clean Si(100)-p(2×2) with buckled dimers, C atom (bonded to 2 O and C, and to Si of the surface) of intact adsorbed acetic acid, coverage 0.85 per nm² by PBEsol ΔSCF on r2SCAN+rVV10 geometries -> C 1s XPS peak position on a binding-energy scale zeroed at the adsorbate-free surface's vacuum level and calibrated with one measured line 291.73 eV